Computed values

[PBE] SiO2, (110)-oriented film, thickness: approx. 12 Å: ionization potential = 8.1 eV